Simulation summary

La2CoCuGe2 (space group P-6m2) | r2SCAN | volume per atom 21.5 A^3/atom
YPd (space group Cmcm) | MEAM (force field) | volume per atom 21.7 A^3/atom